* orthorhombic CuMn2Cr2VS8 in Imm2, (013) face: r²SCAN surface formation energy 0.57 J m-2
* tetragonal Nb2V4InSn in P4/mmm, (112) face: GGA-PBEsol surface formation energy 2.02 J m-2
* monoclinic CuCoSe2 in Cm, (201) face: r²SCAN surface formation energy 0.45 J m-2
* orthorhombic TiVN2 in Pmmn, (101) face: r²SCAN surface formation energy 2.02 J m-2
* tetragonal TiMoCo2Ge2 in P-4m2, (112) face, spin-unpolarized: r2SCAN+rVV10 surface formation energy 2.82 J m-2
* tetragonal Ca3Pm3Tl2ON in P4mm, (100) face: r2SCAN+rVV10 surface formation energy 1.13 J m-2
* triclinic CuNb2Br2F12 in P-1, (001) face: r2SCAN+rVV10 surface formation energy 0.08 J m-2
* monoclinic Ir2WO6 in P2/c, (032) face: r²SCAN surface formation energy 1.74 J m-2
* orthorhombic lanthanum ferrite in Cmcm, (110) face: r²SCAN surface formation energy 0.96 J m-2
* hexagonal ScZrS2 in P63/mmc, (10-12) face: r2SCAN+rVV10 surface formation energy 1.57 J m-2
* wolframite-type indium vanadate in P2/c, (110) face: GGA-PBEsol surface formation energy 0.87 J m-2
* rhombohedral iron(III) fluoride in R-3c, (11-23) face: r2SCAN+U surface formation energy 0.78 J m-2
* trigonal BaIn2Ge6As2 in P-3m1, (10-11) face: r²SCAN surface formation energy 0.65 J m-2
* tetragonal ordered Rb0.5Li0.5NO3 in P-421m, (212) face: r²SCAN (remark: perhaps lowered by a distortion) surface formation energy 0.07 J m-2
* orthorhombic Li2Fe2Ru2O9 in Pbcn, (100) face: r²SCAN surface formation energy 1.05 J m-2
* tetragonal CsCu2F6 in I41/amd, (101) face: r2SCAN+rVV10 surface formation energy 0.52 J m-2
* Li2RuNbO6 in R3, (0001) surface: r²SCAN surface formation energy 1.21 J m-2
* tetragonal CsAg in I41md, (103) face: r²SCAN (remark: may be polar) surface formation energy 0.10 J m-2
* monoclinic HgSnS in P21/m, (100) face: r2SCAN+rVV10 surface formation energy 0.27 J m-2
* trigonal Fr3(TeO3)I in P3, (02-21) face: r²SCAN surface formation energy 0.14 J m-2
* dmitryivanovite (monocalcium aluminate), (100) face, different surface termination: r²SCAN surface formation energy 1.41 J m-2
* V2SiO4 in Fd-3m, (311) surface: r2SCAN+U (remark: may be polar) surface formation energy 1.92 J m-2
* Ba3(AsO4)2 in R-3m, (01-15) surface: r²SCAN surface formation energy 0.65 J m-2
* rhombohedral MoFe3Al6Si2 in R-3m, (10-14) face: r²SCAN surface formation energy 1.68 J m-2
* CdBeSe2 in Pna21, (100) surface: r²SCAN surface formation energy 0.38 J m-2
* orthorhombic Y12Fe5Pb in Immm, (001) face: DFT-LDA surface formation energy 1.29 J m-2
* orthorhombic Mn5Fe3C4 in Amm2, (100) face: r²SCAN surface formation energy 2.28 J m-2
* tetragonal NiPd6Sb in P4/nmm, (101) face: r²SCAN surface formation energy 1.54 J m-2
* Mn3CoGe in P213, (100) surface: r²SCAN surface formation energy 1.67 J m-2
* LaPtAl in P-6m2, (0001) surface: r²SCAN surface formation energy 1.08 J m-2
* rhombohedral La2Th3 in R-3m, (10-17) face: r2SCAN+rVV10 surface formation energy 1.11 J m-2
* Fe7B3 in P63mc, (21-30) surface: r²SCAN surface formation energy 2.67 J m-2